First-principles data

formula, case, theory, remark, "ΔE_B(In 1s, initial state) with respect to the pristine-film In average [eV]", defect-induced initial-state shift in the In 1s binding energy of the same atom [eV]
amorphous InGaZnO4 of low density (5.53 g/cm³), "In atom (bonded to 5 O; 3.26 Å from the defect) at interstitial H (charge -1; as H on metal; nearest metals In at 1.8 Å, In at 2.0 Å, In at 3.3 Å, Zn at 3.4 Å and Ga at 3.4 Å)", r2SCAN, "not checked against measurements; a learned potential made the glass; usually not the lowest form at this charge; without the cell's charged background, about 0.2 eV higher per unit of positive charge; with the core hole its sign may differ", -0.05, 0.00